## tetragonal Pd₅SnTe₂ [I4/mmm, #139], nanosheet, 2 layers
rVV10 results
work function: 4.51 eV

## tetragonal Zn₃SSe₂ (100) surface [I-4m2, #119], 5.9 Å film
PET-MAD-S 1.6 (machine-learned potential) results
γ_surf: 0.50 J/m²

## tetragonal IrZnGa₄ [I4/mcm, #140], neutral Zn vacancy (VZn), 24-atom cell, from the pure elements
TM results
remark: doubtful: it includes the strain energy of another functional's geometry
formation enthalpy: 1.27 eV

## cubic MgV₄S₈ [F-43m, #216], substitutional P impurity at the S site (P_{S}) (4-fold site), 1 in 32
PBEsol results
remark: doubtful: it includes the strain energy of another functional's geometry
energy of substitution: 2.14 eV

## Ag3Al5 [Cm], (010) surface, 7.3 Å film
r²SCAN results
D(E) averaged from about 0.2 eV below to about 0.2 eV above E_F: 0.375 states/eV per atom

## rhombohedral Mg₂Pt₃Si [R-3m, #166]
PBEsol results
second-order elastic constant C33: 310.6 GPa
second-order elastic constant C44: 49.25 GPa
ν_VRH: 0.305
polycrystalline longitudinal elastic wave velocity v_l: 4.803 km s⁻¹
speed of sound (shear waves, polycrystal): 2.542 km s⁻¹
θ_D from elastic constants: 336.4 K

## tetragonal K₅AuI₄ [I4/mmm, #139], neutral K vacancy (VK) (next to 6 I), 30-atom cell
r²SCAN results
net spin magnetisation per cell: 1 μB
largest local magnetic moment (spin contribution): 0.312 μB

## monoclinic In₅Sn₆ [C2/m, #12]
r²SCAN results
D(E) averaged from about 0.4 eV below to about 0.4 eV above E_F: 0.427 states/eV per atom
VRH shear modulus G: 15.61 GPa
modulus of elasticity (Hill average): 41.89 GPa
ν_VRH: 0.341
polycrystalline longitudinal elastic wave velocity v_l: 3.052 km s⁻¹
speed of sound (shear waves, polycrystal): 1.498 km s⁻¹

## Mg3Sc12Zr [P4/mmm], Hf substituting for Sc (site 2 of 5), 1 in 24
r²SCAN+SOC results
D(E) averaged from about 0.4 eV below to about 0.4 eV above E_F: 1.442 states/eV per atom

## monoclinic Ba₂SnTe₃ (001) surface [C2/c, #15], 9.0 Å film
r²SCAN results
γ_surf: 0.30 J/m²

## Ni3GaTe2 [P63/mmc]
r²SCAN+D3(BJ) results
unit cell dimension a: 3.930 Å
cell parameter along the c axis: 16.08 Å
ρ: 7.732 g cm⁻³
mean nearest-neighbor separation: 2.444 Å
average layer spacing d_avg: 8.042 Å

## ordered AlP₀.₅As₀.₅, slab model of the (110) surface, about 8 Å thick
SCAN+rVV10 results
E_vac − E_VBM: 5.86 eV

## rhombohedral ordered Mg₀.₅Cd₀.₅Se₀.₅Te₀.₅ (11-20) surface [R3m, #160], 6.6 Å film
HSE06 results
γ_surf: 0.33 J/m²

## P4SeS5 [P1]
HSE06+D3 results
mixing energy relative to P₂S₃ and P₂Se₃ in the P21/c structure: 1.704 meV/atom

## tetragonal Ir₂CuZn (110) surface [P4mm, #99], 5.7 Å film
LDA results
D(E) averaged from about 0.2 eV below to about 0.2 eV above E_F: 0.930 states/eV per atom

## orthorhombic LaBi₂Sb₂ (001) surface [Cmcm, #63], 7.1 Å film
HSE06 results
remark: doubtful: it includes the strain energy of another functional's geometry
γ_surf: 0.44 J/m²

## tetragonal Ba₂CuN₂ [I4/mmm, #139]
r²SCAN results
mean atomic volume: 21.3 Å^3/atom

## Cd2SiO4 [Fddd]
HSE06 results
theoretical largest E_g near the Fermi energy: 3.210 eV
theoretical E_LUMO − E_HOMO: 3.210 eV

## NiAg2Zn5 [I4/mmm], (100) surface, 10.0 Å film
HSE06 results
theoretical band gap E_g: 0.00 eV

## monoclinic ScCuSeS [Cm, #8]
r²SCAN+D3(BJ)-ATM results
hole effective mass m_h* harmonically averaged over directions: 0.415 m_e
maximum zone-centre phonon frequency ω_max of the modelled cell: 352.2 cm-1
mixing energy relative to ScCuSe₂ and ScCuS₂ in the P3m1 structure: 3.021 meV/atom

## monoclinic Hg₂As₃Br (010) surface [C2/c, #15], 9.3 Å film
PBEsol results
γ_surf: 0.75 J/m²

## orthorhombic IrPTe [Pbca, #61], substitutional As impurity at the P site (AsP), 1 in 8
r²SCAN results
theoretical largest E_g near the Fermi energy: 1.043 eV
theoretical E_LUMO − E_HOMO: 1.043 eV

## trigonal Ca₂MgO₃ (11-20) surface [P-3m1, #164], 9.7 Å film
sX-LDA results
theoretical band gap E_g: 3.41 eV

## orthorhombic ordered In₀.₈Al₀.₂P₀.₈Sb₀.₂ (100) surface [Imm2, #44], 8.4 Å film
r²SCAN results
E_vac − E_VBM: 4.81 eV